Computed values

| Compound | Space group | System | Theory | Total magnetic moment per atom [μB/atom] |
|---|---|---|---|---|
| intermetallic FeCo<sub>3</sub> | P4/mmm | biaxial ε<sub>∥</sub> = +2%, (001) plane | GGA-PBEsol | 1.83 |